formula  symmetry  system  method  remark  substitution energy [eV]
V5Al  C2/m  tantalum replacing vanadium (Ta_{V}) (site 2 of 3), substitution level 1/20  r²SCAN+SOC  doubtful: it includes the strain energy of another functional's geometry  0.25
Au7ZnIn2Sb2  Fmmm  platinum replacing gold (Pt_{Au}) (6-fold site), substitution level 1/14  r²SCAN-L  doubtful: it includes the strain energy of another functional's geometry  -0.73
Ti3VO8  P2/m  N substituting for O (site 4 of 4), 1 in 32  r²SCAN+D3(BJ)  doubtful: it includes the strain energy of another functional's geometry  4.08
Ba5Bi3  P6_3/mcm  cesium replacing barium (Cs_{Ba}) (14-fold site), substitution level 1/20  optB88-vdW  doubtful: it includes the strain energy of another functional's geometry  0.64
Ba2GeSe4  P2_1/m  iron replacing germanium (Fe_{Ge}), substitution level 1/4  BLYP  doubtful: it includes the strain energy of another functional's geometry  0.24
Mo2GaC MAX phase  -  lithium replacing molybdenum (Li_{Mo}), substitution level 1/16  PBEsol  -  -0.07
rock-salt HfC  Fm-3m  platinum replacing hafnium (Pt_{Hf}), substitution level 1/16  PET-OMAD-S (machine-learned potential)  -  4.80
CdTe  -  germanium replacing cadmium (Ge_{Cd}), substitution level 1/16  HSE06  doubtful: it includes the strain energy of another functional's geometry  1.81
chalcopyrite CdSiP2  -  bismuth replacing cadmium (Bi_{Cd}), substitution level 1/10  HSE06  -  2.65
BaAs2  Pc  antimony replacing arsenic (Sb_{As}) (site 4 of 6), substitution level 1/24  r²SCAN  -  0.24
wurtzstannite Cu2ZnSnS4  -  tellurium replacing sulfur (Te_{S}) (site 1 of 3), substitution level 1/16  HSE06  doubtful: it includes the strain energy of another functional's geometry  0.88
TaIr  Pmma  molybdenum replacing iridium (Mo_{Ir}) (site 2 of 2), substitution level 1/12  r²SCAN+SOC  doubtful: the cell, or its vacuum, may be too small for this result  1.43
Cd3Se2Te  Fdd2  S substituting for Se (site 2 of 3), 1 in 8  r²SCAN  -  -0.08
Ta3Al2C  P4_132  chlorine replacing carbon (Cl_{C}), substitution level 1/4  PET-MAD-S 1.6 (machine-learned potential)  -  3.05
Ag2Ga2SSe3  C2  Al substituting for Ga, 1 in 8  optB88-vdW  doubtful: it includes the strain energy of another functional's geometry  -1.10
rutile GeO2  P4_2/mnm  tellurium replacing oxygen (Te_{O}), substitution level 1/32  PBEsol  -  8.99